Simulation summary

With r2SCAN meta-GGA, we obtain for InGaZnO4 (R3m) with La on 11.1% of the Zn sites (1.4×10²¹ cm⁻³) (crystal with Ga and Zn in separate layers, periodic array of neutral dopants, at the undoped r2SCAN lattice, no spin-orbit coupling) (remark: not checked against measurements) a calculated band gap of the undoped host of 1.749 eV.
Calculations on the 2H polytype of WS2 (P63/mmc) with iodine replacing 6.25% of the sulfur (2.3×10²¹ dopant atoms per cm³) (bulk layered compound, periodic impurities in the neutral charge state, lattice vectors from r2SCAN+rVV10 before doping, SOC off) with HSE06 on r²SCAN+rVV10 geometries (remark: not checked against measurements) yield a calculated band gap of the undoped host of 1.576 eV.
With LAK on r²SCAN+rVV10 geometries, we obtain for HfS2 (P-3m1) with 11.1% of the Hf sites occupied by Ta (1.7×10²¹ cm⁻³) (bulk layered compound, periodic impurities in the neutral charge state, lattice vectors from r2SCAN+rVV10 before doping, SOC off) (remark: not checked against measurements) a calculated band gap of the undoped host of 1.619 eV.
With TASK on r²SCAN geometries, we obtain for Zn2SnO4 (P4122) with 12.5% of the Sn sites occupied by Zr (1.5×10²¹ cm⁻³) (neutral dopants arranged periodically, fixed undoped r2SCAN cell, without spin-orbit interaction) (remark: not checked against measurements) a calculated band gap of the undoped host of 2.892 eV and a calculated gap between the doped cell's filled and empty bands (at the sampled k-points) of 3.063 eV.
Calculations on CdTe (F-43m) with Na on 3.12% of the Cd sites (4.5×10²⁰ cm⁻³) (periodic array of neutral dopants, at the undoped r2SCAN+rVV10 lattice, no spin-orbit coupling) with TASK on r²SCAN geometries (remark: not checked against measurements) yield a calculated band gap of the undoped host of 1.981 eV.
With HSE06 on r²SCAN geometries, we obtain for rutile-phase GeO2 (space group P42/mnm) with 2.08% of the O atoms replaced by H (1.5×10²¹ cm⁻³) (neutral dopants arranged periodically, fixed undoped r2SCAN cell, without spin-orbit interaction) (remark: not checked against measurements) a calculated band gap of the undoped host of 3.720 eV.